DFT results

tetragonal Ti2Ag (space group I4/mmm, #139); r2SCAN; bulk resistivity at room temperature 23 μΩ cm
rhombohedral In3Te4 (space group R-3m, #166), uniaxial [1-100] strain of -0.75%; LDA; calculated band-gap energy 0.0 eV
wurtzite BAs; GFN1-xTB (tight binding); E − EZB 16.87 meV per atom
CmNi2 (space group Fd-3m); optPBE-vdW (remark: not the ground state); net magnetization 2.3 μB per atom
trigonal Ga3BN2P2 (space group P3m1, #156); HSE06; bulk modulus B 142 GPa
1T-VS2, shear strain of +1.12% between the [11-20] and [0001] directions; PBEsol+DMFT; largest persistent d-electron local moment in the paramagnet 0.454 μ_B; max. d-shell μ_inst 1.835 μ_B; QP mass enhancement 1.441
orthorhombic BaAg2SnS4 (space group I222, #23), uniaxial [010] strain of -3.6%; GW (G₀W₀@HSE06); calculated smallest direct gap 2.544 eV
cubic Rb3NbSe4 (space group I-43m, #217); r2SCAN; formation energy from the elements -1.3 eV/atom